Simulation summary

We ran r²SCAN+U on Cr2GeO6 in P42/mnm and found that its incompressibility is 250 GPa.
When a (211)-oriented surface of Ca₂RuTcO₆ in P2₁/c, monoclinic is calculated with r2SCAN, the work function φ is 4.65 eV.
We ran r2SCAN on the (210) surface of EuYBiAuO6 in P-1 and found that its IP is 5.45 eV.
When NiPd₂F₆ in P2₁/c, monoclinic is calculated with r²SCAN+U+rVV10, the total magnetic moment per atom is 0.00 μB/atom.
We ran r2SCAN on Co₄Ni in R-3m, rhombohedral and found that its total magnetic moment per atom is 1.58 μB/atom.
We ran r2SCAN on Y₄Co₁₉Ir in Immm, orthorhombic and found that its theoretical density is 8.21 g/cm^3, its decomposition energy ΔEd (compound minus competing phases) is 43 meV/atom, its cohesive energy (E_coh) is 4.84 eV atom⁻¹ and its density of states at the Fermi energy is 0.86 per eV per atom.
We ran r2SCAN on a (10-10)-oriented surface of Be₁₉N₁₂S in P6₃/mmc, hexagonal and found that its surface formation energy is 1.80 J/m².
When a (110)-oriented surface of MnFe₂Al₂ in I4mm, tetragonal is calculated with r2SCAN, the work function φ is 4.67 eV.
When MnZrSe₃ in Fddd, orthorhombic is calculated with r²SCAN+rVV10, the ΔHf is -1.27 eV atom⁻¹.
When CsSr₄YAs₄ in P2₁/m, monoclinic is calculated with r2SCAN, the theoretical density is 3.97 g/cm^3, the decomposition energy ΔEd (compound minus competing phases) is 127 meV/atom and the cohesive energy (E_coh) is 3.56 eV atom⁻¹.
We ran r2SCAN on Mn₂PdPt in Cmmm, orthorhombic and found that its negative of the reaction energy for F₂ uptake is 7.75 eV per molecule and its first-step gravimetric F₂ capacity is 4.6 %.
When Ca₄HfAs₄ in Cmc2₁, orthorhombic is calculated with r2SCAN, the total magnetic moment per atom is 0.00 μB/atom.